At the PBEsol on r²SCAN geometries level, dissolved Ge in zirconium(IV) carbide [Fm-3m, no. 225] (rich limits set by the pure elements or spontaneous vacancies, ignoring other compounds) (remark: the same calculation in r2SCAN missed its lab check) shows an equilibrium Ea for C-vacancy-assisted diffusion from the ground-state site, Zr-rich of 2.85 eV and a Q (V_C mechanism, equilibrium, C-rich, from the most stable site) of 3.82 eV.
According to RPBE on r²SCAN geometries, dissolved Pd in hafnium(IV) carbide [Fm-3m, no. 225] (rich limits set by the pure elements or spontaneous vacancies, ignoring other compounds) (remark: the same calculation in r2SCAN missed its lab check) has an equilibrium Ea for C-vacancy-assisted diffusion from the ground-state site, Hf-rich of 3.22 eV and a Q (V_C mechanism, equilibrium, C-rich, from the most stable site) of 4.90 eV.